Compound	Space group	System	Functional	Remark	Result
electron-induced dipolar dissociation of gaseous TiOCl into O⁻ and TiCl⁺	-	-	PBE0-D3(BJ)//ωB97X-D3(BJ)	not checked against measurements	0 K thermochemical threshold energy 12.43 eV
amorphous InGaZnO4 with 6.9 OH per nm²	-	reaction O-ZrCl3* + H2O → O-ZrCl2(OH)* + HCl (co-reactant's ligand exchange; following O-H* + ZrCl4 → O-ZrCl3* + HCl; the grafted Zr is bonded to one O and one OH of the surface), 1.16 nm² cell	transition-state theory on rev-vdW-DF2//r2SCAN+rVV10	r2SCAN+rVV10 missed its lab check on barriers; a higher saddle may lie on the way; one patch of a glass that a learned potential made; other bonds change too; the products lie above the transition state; the reference surface relaxed to a lower form	log10(rate/s⁻¹) per free site from the gas at 1 Torr, 200 °C 1.7; log10(rate/s⁻¹) per free site from the gas at 1 Torr, 300 °C 2.0; log10(rate/s⁻¹) per free site from the gas at 1 Torr, 400 °C 2.2; log10[k(100 °C)/s⁻¹], starting from the adsorbed state 0.7; log10[k(200 °C)/s⁻¹], starting from the adsorbed state 3.4; log10[k(300 °C)/s⁻¹], starting from the adsorbed state 5.2
RuAl	Pm-3m	P trapped at a vacancy of Ru, P next to 7 Ru and 4 Al, one Al atom moved from its own site to a site of Ru	r2SCAN+rVV10 on rescaled r2SCAN geometries	not checked against measurements	vacancy trapping energy of interstitial phosphorus neglecting zero-point energy (positive when trapping is favorable) 5.01 eV; P–vacancy binding energy (relative to interstitial P, positive for attraction, with r2SCAN ZPE correction) 5.05 eV
Rh$_{2}$Si	#62	silicon self-interstitial (Si$_\text{i}$)	r²SCAN	not checked against measurements	migration volume ΔV$_{m}$ along [001] 0.3 Å³; Vineyard attempt frequency along c 11 THz; magnitude of the imaginary frequency at the saddle point along c 2.1 THz
a single Ru adatom on bare β-Si3N4(0001)	-	-	HSE06//r2SCAN+rVV10	the same calculation in r2SCAN+rVV10 missed its lab check on barriers; assumes that the spin changes freely along the path; the surface is metastable, as it has a lower form	surface migration energy by the hopping mechanism, easiest direction 2.345 eV
bare W(110)	-	tricarbonyl(cycloheptatriene)molybdenum adsorbed on a full inhibitor layer of (dimethylamino)trimethylsilane (bound by SiMe3(NMe2) → SiC5H14N* + ½ H2; 2.0 per nm²), less one molecule per cell,, 1.48 nm² cell	r2SCAN+rVV10	not checked against measurements; the adsorbed molecule has taken so much charge that it has all but reacted	molecular adsorption energy (negative if bound) -5.90 eV
bare TiN(100) slab	-	MoCl5 adsorbed on a full inhibitor layer of HCOOH (bound by HCOOH → CHO2* + ½ H2; 5.6 per nm²), 1.78 nm² periodic slab model	transition-state theory on r2SCAN+rVV10	not checked against measurements; each molecule is taken to wait as the bound ion; the adsorbed precursor is ionized, so this holds only at about one per cell; with estimated vibrations	Arrhenius desorption activation energy of the intact molecule at 400 °C 1.43 eV; lg(A/s⁻¹) for desorption of the undissociated molecule, T = 400 °C 16.8; log10 of the molecular desorption rate constant in s⁻¹ at 250 °C 3.0; log10 of the molecular desorption rate constant in s⁻¹ at 400 °C 6.1; log10 of the molecular desorption rate constant in s⁻¹ at 550 °C 8.1
bare monoclinic ZrO2(-111)	-	N atom (bonded to 2 C and Si, and to Zr of the surface; one of 2 alike) of intact adsorbed SiMe2(NMe2)2, coverage 0.75 per nm²	r2SCAN ΔSCF on r2SCAN+rVV10 geometries	not checked against measurements	N 1s core-level binding energy minus that of N bonded to 2 C and one Si in SiMe2(NMe2)2(g) 0.82 eV; initial-state contribution to ΔE$_{B}$(N 1s), referenced to the N site with one Si and 2 C neighbors in Si(CH3)2[N(CH3)2]2(g) 2.16 eV; N 1s final-state shift referenced to N bonded to 2 C and Si in the free Me2Si(NMe2)2 molecule -1.34 eV
Nb	#229	unsupported nanowire of diameter 1.24 nm with its axis along [111], made, 19 atoms per unit cell, T = 300 K, transport along the wire axis	PBEsol on rescaled r2SCAN geometries	not checked against measurements; functionals differ widely on its moments	ballistic conductance G$_{b}$ 14.8 G₀; G$_{ballistic}$/A 0.972 ×10¹⁵ S/m²; Sharvin conductance per unit area relative to the bulk value 0.507; σ/σ$_{bulk}$ in the constant relaxation time approximation with τ = τ$_{bulk}$ 0.317
decomposition of adsorbed Co(CH$_{2}$CHCH$_{2}$)(CO)$_{3}$ to adsorbed Co(CO)$_{3}$ and adsorbed CH$_{2}$CHCH$_{2}$ on Al/Co-terminated CoAl(110)	-	-	harmonic transition-state theory on r2SCAN+rVV10//rev-vdW-DF2	the same calculation in rev-vdW-DF2 missed its lab check on barriers; the program warned about an electronic state; the slab's lower magnetic state isn't used	log10 k$_{fwd}$ (s⁻¹) at 200 °C 7.8; log10 k$_{fwd}$ (s⁻¹) at 300 °C 8.9; log10 k$_{fwd}$ (s⁻¹) at 400 °C 9.7; log₁₀(k_−1/s⁻¹), reverse step, per site with θ = 1 for each reacting adsorbate, T = 300 °C -18.9; log10 of the reaction probability per gas-surface collision at 300 °C -1.8
fluorinated monoclinic HfO$_{2}$($\bar{1}$11) surface at a F coverage of 18.3 nm⁻²	-	reaction Hf(NH2)* + 3 F* → Hf vacancy + HfF3(NH2)(g) at a top Hf atom (originally bonded to already come out onto the surface, 6.3 Å from its site, and has 6 F), 1.31 nm² supercell with the surface rebuilt	rev-vdW-DF2//r2SCAN+rVV10	not checked against measurements; the surface has many rebuilt forms, and lower ones may exist; the surface is metastable, as it has a lower form	energy required for desorption of the etch product 2.54 eV
gaseous CrO2(OH)2	-	name: dihydroxodioxochromium	binary-encounter-Bethe (BEB) theory on Hartree-Fock orbitals with an ωB97M-V threshold	not checked against measurements; its ionization threshold is unsure; Hartree-Fock's electronic state may differ from DFT's	total electron ionization cross section at 100 eV 8.45 Å²; total electron ionization cross section at 200 eV 7.60 Å²; total electron ionization cross section at 500 eV 4.94 Å²; total electron ionization cross section at 1000 eV 3.13 Å²
a-In–Ga–Zn–O with cation ratio In:Ga:Zn = 3:1:2	-	O atom (bonded to 1 In, 1 Ga and 2 Zn; 3.45 Å from the defect) at interstitial H (charge +1; as a hydroxyl; nearest metals Zn at 2.5 Å, In at 2.7 Å, Ga at 2.8 Å, Ga at 3.0 Å and In at 3.1 Å)	r²SCAN	not checked against measurements; a learned potential made the glass; the structure isn't a minimum in HSE06; without the cell's charged background, about 0.2 eV higher per unit of positive charge; with the core hole its sign may differ	initial-state oxygen 1s core-electron binding energy minus its mean value in the film without defects 0.08 eV; defect-induced initial-state shift in the O 1s binding energy of the same atom 0.30 eV
Σ3 (111)[1-10] symmetric tilt grain boundary in fluorite CoSi2	-	-	r²SCAN	not checked against measurements; may include another fault beside the boundary; a lower structure may exist; the cut leaves faces that lie above the crystal's plain ones	separation work 3.12 J/m²
NiI$_{2}$ adsorbate on the Al/Ni-terminated NiAl(110) facet	-	-	detailed balance with unit sticking on RPBE//rev-vdW-DF2	the same calculation in rev-vdW-DF2 missed its lab check on binding energies	log10 of the desorption rate constant in s⁻¹ at 200 °C -6.0; log10 of the desorption rate constant in s⁻¹ at 300 °C -1.9; log10 of the desorption rate constant in s⁻¹ at 400 °C 0.9
C54 Si$_{2}$Ti	-	hydrogen at an interstitial site (H$_\text{i}$), at the global minimum of its migration energy profile	r²SCAN	a rival form or path lies close; not checked against measurements	relaxation volume 2.3 Å³